Task: estimate the r2SCAN result for LiCa₂C₃H [P4/mbm].
Answer: Pugh's ratio B/G 1.80, speed of sound (longitudinal) 7.62 km/s, shear-wave speed cs 4.31 km/s, mean sound velocity vm 4.79 km/s, ΘD 617 K and lower limit of lattice thermal conductivity 1.7 W/(m K)

Task: estimate the r²SCAN+rVV10 result for Ba3Pt4Bi4 [Immm] (remark: metallic, and in good metals electrons carry most of the heat).
Answer: Pugh's ratio B/G 4.22, speed of sound (longitudinal) 2.93 km/s, shear-wave speed cs 1.24 km/s, mean sound velocity vm 1.41 km/s, ΘD 137 K and lower limit of lattice thermal conductivity 0.32 W/(m K)

Task: estimate the r2SCAN result for LaAgZn [Imm2] (remark: metallic, and in good metals electrons carry most of the heat).
Answer: Pugh's ratio B/G 3.52, speed of sound (longitudinal) 3.35 km/s, shear-wave speed cs 1.52 km/s, mean sound velocity vm 1.71 km/s, ΘD 179 K and lower limit of lattice thermal conductivity 0.44 W/(m K)

Q: What does r2SCAN give for platinum pyrophosphate [P2₁/c]?
A: The Pugh's ratio B/G is 1.85, the speed of sound (longitudinal) is 5.54 km/s, the shear-wave speed cs is 3.10 km/s, the mean sound velocity vm is 3.45 km/s, the ΘD is 447 K and the lower limit of lattice thermal conductivity is 1.2 W/(m K).

Task: estimate the r2SCAN result for Rh4AuIn3 [P4/mmm] (remark: metallic, and in good metals electrons carry most of the heat).
Answer: Pugh's ratio B/G 2.90, speed of sound (longitudinal) 4.61 km/s, shear-wave speed cs 2.24 km/s, mean sound velocity vm 2.52 km/s, ΘD 296 K and lower limit of lattice thermal conductivity 0.79 W/(m K)

Task: estimate the r2SCAN result for FeInNNi₂ [P4/mmm] (remark: metallic, and in good metals electrons carry most of the heat).
Answer: Pugh's ratio B/G 2.29, speed of sound (longitudinal) 5.81 km/s, shear-wave speed cs 3.05 km/s, mean sound velocity vm 3.42 km/s, ΘD 450 K and lower limit of lattice thermal conductivity 1.3 W/(m K)

Task: estimate the r2SCAN result for CoGe₃Sr [I4mm] (remark: metallic, and in good metals electrons carry most of the heat).
Answer: Pugh's ratio B/G 1.94, speed of sound (longitudinal) 4.78 km/s, shear-wave speed cs 2.64 km/s, mean sound velocity vm 2.94 km/s, ΘD 330 K and lower limit of lattice thermal conductivity 0.79 W/(m K)

Q: What does r²SCAN+rVV10 give for As₄SiSr₄ [P-43n]?
A: The Pugh's ratio B/G is 1.58, the speed of sound (longitudinal) is 4.54 km/s, the shear-wave speed cs is 2.66 km/s, the mean sound velocity vm is 2.95 km/s, the ΘD is 287 K and the lower limit of lattice thermal conductivity is 0.59 W/(m K).